Computed values

Formula & Symmetry & Case & Theory & Remark & Result \\
\hline
Ag₂CdGeTeSe₃ & Cm, monoclinic & vacancy on the Ag sublattice, defect formation energy minimized over growth conditions & r2SCAN+rVV10 with HSE06 band edges & - & formation energy with Fermi level at valence band top (charge 0) 0.45 eV; formation energy with Fermi level at valence band top (charge -1) 0.49 eV \\
BiSb₃Te₆ & R3̄m, rhombohedral & vacancy on the Te sublattice, 18h position, fractional coordinates 0.16, 0.84, 0.12 & r2SCAN+rVV10 with HSE06 band edges & further charges may be stable & zero phonon line (hole capture at charge +1) 0.29 eV; relaxation energy (hole capture at charge +1) 0.19 eV; mean phonon energy (hole capture at charge +1) 12 meV; lower bound on the Huang Rhys factor (hole capture at charge +1) 16.2; classical barrier to nonradiative capture (hole capture at charge +1) 0.01 eV \\
pyrite-type PtP₂ & - & - & r2SCAN with HSE06 band edges & - & p type limit above valence band -1.23 eV; n type limit below conduction band -0.60 eV \\
Cd₃BeTe₄ & P4̄3m, cubic & substitutional N impurity at the Te site & HSE06 & - & transition level above valence band (0/-1) 0.13 eV; transition level below conduction band (0/-1) 1.97 eV \\
(0001) WMo₂Se₂S₄ surface & P3m1, trigonal & top layer Se, then Mo, Se, S and Mo, from the bulk band edges & r2SCAN+rVV10 & - & ionization energy 5.32 eV \\
fluorite CaF₂ & - & complex formed by a vacancy on the F sublattice and a substitutional Y impurity at the Ca site & HSE06 & shallow levels aren't counted & highest stable charge 2 e; lowest stable charge -1 e \\
zircon LuVO₄ & - & substitutional Cl impurity at the O site & r2SCAN with HSE06 band edges & further charges may be stable & unpaired electrons (charge +1) 0.00; unpaired electrons (charge 0) 1 \\
La₃AlO₆ & Cmc2₁, orthorhombic & La self-interstitial & r2SCAN with HSE06 band edges & - & emission width at 300 K (hole capture at charge +2) 0.58 eV \\
Cu₂GeTe₁.₄₆₇Se₁.₅₃₃ & Imm2, orthorhombic & chemically disordered alloy & r2SCAN+rVV10 & - & mean nearest neighbour distances (Cu–Te) 2.54 Å; mean nearest neighbour distances (Cu–Se) 2.40 Å; mean nearest neighbour distances (Ge–Te) 2.63 Å; mean nearest neighbour distances (Ge–Se) 2.46 Å \\
CaIn2S4 & Cccm & S on In's site, in the growth that favours it most & r2SCAN with HSE06 band edges & further charges may be stable & formation energy with Fermi level in mid gap 1.39 eV \\
La(Cu₀.₂₅Rh₀.₇₅)₂Si₂ & I4/mmm, tetragonal & chemically disordered alloy & r²SCAN & - & mixing energy 34.9 meV/atom; interaction parameter 0.465 eV per shared site; density 7.24 g/cm³; volume above Vegard's law 0.1 % \\
(001) Rh₅Al₆ surface & Immm, orthorhombic & top layer Rh, then RhAl₂ & r²SCAN & - & outer atoms move out from slab middle (Rh) -0.12 Å \\
zinc-blende GaAs & F-43m & vacancy of As next to a vacancy of Ga & r²SCAN & - & transition level above valence band (+1/0) 0.03 eV; transition level above valence band (0/-2) 0.51 eV \\
CoAl2Si2 & C2/m & (010) surface, ending in CoAl2Si2 over CoAl2Si2 & r²SCAN & - & surface energy 1.33 J/m² \\
(100) Ca₂Pd₂Ge surface & Fdd2, orthorhombic & top layer half a layer of Ge, then CaPd & r²SCAN & - & work function 3.38 eV \\
(0001) Tl₄V₂O₇ surface & P3̄m1, trigonal & top layer Tl, then 3 O, from the bulk band edges & r²SCAN & - & electron affinity 2.60 eV \\
HgCdS2 & Pmn21 & (100) surface, ending in HgCdS2 over HgCdS2, from the bulk band edges & HSE06 & - & electron affinity 4.89 eV \\
Rb₂Mg₅As₄ & Cmcm, orthorhombic & substitutional Sc impurity at the Mg site, 8f site at (0, 0.36, 0.61), most favorable growth conditions for the defect & r2SCAN+rVV10 with HSE06 band edges & further charges may be stable & formation energy with Fermi level at valence band top (charge +1) -0.56 eV; formation energy with Fermi level at valence band top (charge 0) 1.17 eV; formation energy with Fermi level at valence band top (charge -1) 4.10 eV \\
(100) La₂ZnGa₁₀ surface & I4/mmm, tetragonal & top layer La₂ZnGa₁₀, then La₂ZnGa₁₀ & r²SCAN & - & surface energy 0.65 J/m² \\
(011̄2) ZnRhF₆ surface & R3̄, rhombohedral & top layer F, then 2 F & r²SCAN & - & surface energy 0.32 J/m² \\
(100) L21 Fe₂TiGa surface & - & top layer TiGa, then 2 Fe & r²SCAN & - & work function 3.50 eV \\
HfO2 & Pca21 & Sr on Hf's site next to Y on Hf's site & r²SCAN & - & transition level above valence band (0/-1) 0.25 eV; transition level above valence band (-1/-3) 0.60 eV \\
YAuS₂ & R3̄m, rhombohedral & substitutional P impurity at the S site & HSE06 & - & transition level above valence band (+1/0) 0.37 eV; transition level below conduction band (+1/0) 2.39 eV; transition level above valence band (0/-1) 0.96 eV; transition level below conduction band (0/-1) 1.80 eV \\
Sc2Hf3N4 & P-3m1 & (0001) surface, ending in Hf over N & r²SCAN & - & outer atoms move out from slab middle (Hf) -0.04 Å \\
(100) tetragonal β-Bi₂O₃ surface & - & top layer O, then Bi and O, from the bulk band edges & r²SCAN & - & electron affinity 3.67 eV \\
(011̄2) Cs₂KVF₆ surface & R3̄m, rhombohedral & top layer KVF₄, then F, from the bulk band edges & r2SCAN+U & - & ionization energy 4.09 eV \\
CrO₃ & Ama2, orthorhombic & Li interstitial defect & r2SCAN+rVV10 with HSE06 band edges & further charges may be stable & zero phonon line (hole capture at charge 0) 2.36 eV; relaxation energy (hole capture at charge 0) 0.51 eV; mean phonon energy (hole capture at charge 0) 91 meV; classical barrier to nonradiative capture (hole capture at charge 0) 1.68 eV; emission peak if radiative (hole capture at charge 0) 1.85 eV; emission width at 300 K (hole capture at charge 0) 0.52 eV \\
monoclinic ZrO₂ & P2₁/c, monoclinic & complex formed by a substitutional Ti impurity at the Zr site and a substitutional N impurity at the O site & r²SCAN & - & metastable transition level above valence band (+2/+1) 1.38 eV; metastable transition level above valence band (+1/0) 1.29 eV; metastable transition level above valence band (0/-1) 1.05 eV \\
CdTe & F-43m & As migration by the interstitial mechanism, zinc-blende, charge +1 & HSE06 & - & migration barrier (in all three dimensions) 0.62 eV \\
MgZn4S5 & P3m1 & Mg vacancy, site 1a at 0 0 0 & r2SCAN with HSE06 band edges & - & emission width at 300 K (electron capture at charge -1) 0.36 eV \\
Mn₃PdN antiperovskite & - & neutral vacancy on the Mn sublattice, manganese-rich environment & r²SCAN & - & formation energy 1.24 eV \\
(010) orthorhombic OsB₂ surface & Pmmn, orthorhombic & top layer half a layer of Os, then B & r²SCAN & - & work function 4.26 eV \\